First-principles data

| formula | case | functional | remark | TS energy relative to separated reactants [eV] | ΔE‡ (from the adsorbed state) [eV] | reaction energy from the separated reactants to the adsorbed products [eV] | reaction energy including product desorption, relative to the separated reactants [eV] |
|---|---|---|---|---|---|---|---|
| α-cristobalite SiO2(101) with 4.9 single silanols per nm² | reaction O-H* + MoO2Cl2 → O-MoO2Cl* + HCl at a full inhibitor layer of (dimethylamino)trimethylsilane (bound by SiMe3(NMe2) + H* → SiC3H9* + C2H7N; 2.5 per nm²), less one molecule per cell,, 1.63 nm² cell | ωB97M-V//r2SCAN+rVV10 | not checked against measurements | 0.21 | 0.94 | -0.28 | -0.10 |